Simulation summary

TlCaI3 [Cmcm] was studied in r2SCAN+rVV10 shifted to the HSE06 gap, where its refractive index at long wavelengths equals 2.14, its electronic permittivity equals 4.57, its refractive index at 589 nm equals 2.23, its birefringence at long wavelengths equals 0.023, its birefringence at 589 nm equals 0.026 and its Abbe number equals 17. PdC4N2H6Br2 [P21/c, #14] was studied in r2SCAN+rVV10, where its bulk modulus equals 12 GPa. Mn2Ni9Ge [P4/mmm, #123] was studied in r2SCAN, where its interband ε2 (0.5 eV) equals 44, its interband ε2 (0.75 eV) equals 37, its interband ε2 (1 eV) equals 37, its interband ε2 (1.25 eV) equals 35, its interband ε2 (1.5 eV) equals 29 and its interband ε2 (2 eV) equals 28. Within r2SCAN, BaMgRhGa2 [P4/mmm, #123] is found to have a nearest neighbours (Rh–Ga) of 2.43 Å, a nearest neighbours (Mg–Rh) of 2.50 Å and a nearest neighbours (Ba–Mg) of 3.43 Å.